DFT results

Task: estimate the HSE06-D3//r²SCAN+rVV10 result for GaMe3 adsorbed on GaN(0001), with three Cl for every four top Ga atoms (coverage 0.95 per nm², reacted: split into GaC2H6Cl (with Cl from the surface, unbound) and CH3 (on Ga), 1 Ga-C bond opened) (remark: not checked against measurements; the slab has an unscreened polarization field; other products may be lower).
Answer: reactive adsorption energy from the gas (negative if exothermic) -0.91 eV

Q: What does r²SCAN+rVV10 give for NO adsorbed on Si(111), with one Cl on each top Si atom (coverage 0.87 per nm², reacted: its N on 2 Si, its O on 1 Si, inserted into a surface bond, and in the surface 1 Si-Si bond opened) (remark: not checked against measurements; other products may be lower)?
A: The reactive adsorption energy from the gas (negative if exothermic) is -0.23 eV.

Q: What does vdW-DF2 give for the HCOOH + bare TiN(111) (Ti-terminated) system (coverage 1.08 per nm², reacted: split into OH (on Ti) and CHO (on Ti), 1 C-O bond opened) (remark: the same calculation in r2SCAN+rVV10 missed its lab check; other products may be lower)?
A: The reactive adsorption energy from the gas (negative if exothermic) is -5.67 eV.

Task: estimate the RPBE-D3//r²SCAN+rVV10 result for MoCl5 adsorbed on hydroxylated wurtzite ZnO(0001), with 5.6 bridging OH per nm² (coverage 0.92 per nm², reacted: split into MoCl4 (on O and Zn) and Cl (on Zn), 1 Mo-Cl bond opened) (remark: not checked against measurements; the slab has an unscreened polarization field; other products may be lower).
Answer: reactive adsorption energy from the gas (negative if exothermic) -5.15 eV